Calculated properties

## monoclinic HfO2, defect pair of a substitutional calcium impurity at the hafnium site and a substitutional tungsten impurity at the hafnium site, charge -1, spin 1/2, about C1 symmetry, nucleus: Hf with 7 O at 2.04 to 2.23 Å, 3.41 Å from the atom with the most spin
r2SCAN on HSE06 geometries results
remark: hardly checked against measurements for such a metal; the isotropic part lacks core polarization
¹⁷⁷Hf Fermi contact hyperfine interaction: 25.5 MHz
axial part (A∥ − A_iso)/2 of the ¹⁷⁷Hf hyperfine tensor: 0.71 MHz

## Ru(0001), with a quarter layer of O in hcp hollows (2×2), C atom (bonded to 2 H, N and C; C-N 1.47 Å, C-C 1.52 Å; one of 2 alike) of intact adsorbed SiH2(NEt2)2, coverage 0.57 per nm²
r2SCAN on r2SCAN+rVV10 geometries results
remark: partly dissociated, with a bond stretched by over 18%; at best metastable, as a reacted form is lower; a bond of the surface opens
ground-state Bader charge of C: 0.38 e
QTAIM charge of C in the presence of the core hole, including the hole's charge: -0.74 e
increase in the adsorbate's Bader electron population with the core hole (an overestimate of the charge transfer): 0.43
spread of the C 1s initial-state shifts across like atoms (highest minus lowest): 0.09 eV

## heavily Ge-doped InN (P6₃mc) at a doping level of 8.9×10²⁰ cm⁻³ (2.78% of In replaced), periodic array of neutral dopants, at the undoped r2SCAN lattice
r²SCAN results
remark: not checked against measurements
change in the Fermi level's height above the CBM on including SOC (rigid bands of the undoped host filled with as many electrons): -0.002 eV

## amorphous ternary oxide containing indium and zinc in a mole ratio of 1 to 3, O atom (bonded to 2 In and 2 Zn; 3.28 Å from the defect) at an O vacancy with one H 2.5 Å away (charge -1; as H on metal; the missing O was bonded to 1 In and 3 Zn; the metals nearest to the vacant site are Zn at 1.5 Å, Zn at 1.7 Å, In at 2.1 Å, Zn at 2.1 Å and Zn at 3.1 Å)
r²SCAN results
remark: not checked against measurements; a learned potential made the glass; it may ionize in a larger cell; metals trap two of the electrons, and in HSE06 such forms are almost never as stable as charge +1; without the cell's charged background, about 0.2 eV higher per unit of positive charge; with the core hole its sign may differ
initial-state chemical shift of the O 1s binding energy from its mean in the defect-free film: -0.11 eV
initial-state chemical shift of the O 1s XPS binding energy from the same atom's defect-free value: -0.05 eV

## monoclinic Ga2O3, defect pair of a substitutional indium impurity at the gallium site and a substitutional lithium impurity at the gallium site, charge -1, spin 1/2, on the Ga site with 4 O at a mean 1.84 Å and the Ga site with 6 O at a mean 2.00 Å, about C1 symmetry, nucleus: Ga with 6 O at 1.92 to 2.07 Å, 1.98 Å from the atom with the most spin
DD-PBE0 on HSE06 geometries results
local spin population from Voronoi analysis: -0.007 electrons

## surface reaction ZrHI3* + H* → ZrI3* + H2* on D0₂₃-structured ZrAl3(110) terminated by Al
RPBE//rev-vdW-DF2 results
remark: the saddle is only one stage's, and another may be higher; a lower path, on which other bonds change too, may exist; DFT didn't follow the whole path
E_a relative to separately adsorbed reactants: 0.98 eV

## rutile GeO2, substitutional vanadium impurity at the germanium site, charge 0, spin 1/2, about D2h symmetry, nucleus: Ge with 6 O at 1.87 to 1.91 Å, 3.44 Å from the atom with the most spin, mean of 4 alike
PBEsol on HSE06 geometries results
nuclear quadrupole coupling constant C_Q of ⁷³Ge: 16.2 MHz
local spin population from Voronoi analysis: 0.000 electrons

## a-SiO2 slab with a surface OH concentration of 4.1 per nm², reaction O-H* + O-GaCl2* → (O)2GaCl* + HCl (later ligand exchange; following O-H* + GaCl3 → O-GaCl2* + HCl; the grafted Ga is bonded to one O and one OH of the surface), 1.45 nm² cell
RPBE//r2SCAN+rVV10 results
remark: r2SCAN+rVV10 missed its lab check on barriers; one patch of a glass that a learned potential made
E_a: 1.32 eV